Cu(CN)(H2O)4⁺ (aq), square pyramidal, doublet, ligand bound by 1 C; ligand, in any protonation state: cyanide; ωB97M-V/SMD//B3LYP-D4 with 12 explicit outer waters; total intrinsic atomic orbital charge on the outer waters: 0.47 e
TS3 (aqueous Hf–O cleavage by HF2⁻, Hf(OH)3-OHf(OH)3 cluster model of HfO2), no further explicit waters, etchant at 1 mol/L, a path on which the metal first binds the new group; at this point: H transfer; B3LYP-D4/C-PCM; Hf-O distance (bond to the leaving group): 2.063 Å; magnitude of the imaginary frequency: 1381 cm-1
amorphous mixed oxide of indium, gallium and zinc in the atomic proportions 5:1:6, O atom (bonded to 1 In and 3 Zn; 2.79 Å from the defect) at an O vacancy holding two H (charge 0; as two H on metals; the missing O was bonded to 1 In, 1 Ga and 1 Zn; nearest metals Zn at 1.9 Å, Ga at 1.9 Å, In at 2.3 Å, Zn at 3.4 Å and Zn at 3.5 Å); DFT (r2SCAN) (remark: such values missed their lab check; a learned potential made the glass); quadrupole coupling C_Q of ¹⁷O: 1.98 MHz; field-gradient asymmetry η: 0.35
gas-phase dissociative electron attachment e⁻ + Mg(NH2)(OiPr) → Mg(NH2)⁻ + OiPr; B2GP-PLYP-D3(BJ)//ωB97X-D3(BJ) (remark: not checked against measurements); thermochemical threshold energy at 0 K: 3.23 eV
the gas-phase reaction Mg(NEtMe)2 → MgH(NEtMe) + MeN=CHMe; transition-state theory on CCSD(T)//PBE0-D3(BJ) (remark: not checked against measurements; the saddle lies below the separated products); log10 of the high-pressure rate constant in s⁻¹ (200 °C): -0.3; log10 of the high-pressure rate constant in s⁻¹ (300 °C): 2.1; log10 of the high-pressure rate constant in s⁻¹ (400 °C): 3.9
gas-phase dissociative ionization e⁻ + SiH3CH2SiH2Me → SiH3CHSiH2CH3 + H⁺ + 2 e⁻, parent molecule: 1,3-disilabutane; B2GP-PLYP-D3(BJ)//ωB97X-D3(BJ) (remark: not checked against measurements); thermochemical threshold energy at 0 K: 17.69 eV
a-SiO2 with a surface OH coverage of 4.1 per nm², hexanethiol adsorbed, lateral cell area 1.45 nm², under 10 Pa of gas; transition-state theory on ωB97M-V//r²SCAN+rVV10 (remark: not checked against measurements; one patch of a glass that a learned potential made; the slab has a lower form); log10 of the equilibrium fractional coverage by the intact molecule, ignoring reactions (250 °C): -4.6
diamond cubic Si (Fd-3m), interstitial Tc, charge 0, spin 1/2, about D2d symmetry, nucleus: Si with 4 Si at 2.35 to 2.36 Å, 8.17 Å from the atom with the most spin, mean of 8 alike; DD-PBE0 on HSE06 geometries (remark: sensitive to the k-mesh); net spin on the atom (in its Voronoi cell): 0.004 electrons
gaseous MoCl(CO)3, name: tricarbonylchloromolybdenum; ωB97M-V without VV10//ωB97X-D3(BJ) (remark: not checked against measurements); mean static electronic polarizability: 15.5 Å³
Gd-doped m-Hf0.5Zr0.5O2 (P21/c), 18.8 cat% Gd, with 4.69% compensating O vacancies, stress-free, Hf13Zr13Gd6O61 SQS supercell, one configuration; DFT (r2SCAN) (remark: not checked against measurements); mean optical permittivity: 4.52
(10-10) surface of AlN with one NH2 group bonded to each outermost aluminum and one hydrogen atom to each outermost nitrogen, band of the N-H stretch of NH bonded to Al and Hf (one mode per cell) at the reacting site after the step N-H* + Hf(NMe2)4 → N-Hf(NMe2)3* + HNMe2, 0.9 nm² surface cell; DFT (PBEsol) (remark: the product may have lower forms); mean length of the stretching bonds: 1.035 Å
rutile TiO2 (P42/mnm), Ta_Ti defect; DD-RSH-CAM (remark: a further charge may be stable; this method missed its lab check); highest stable charge: 1 e; lowest stable charge: 0.00 e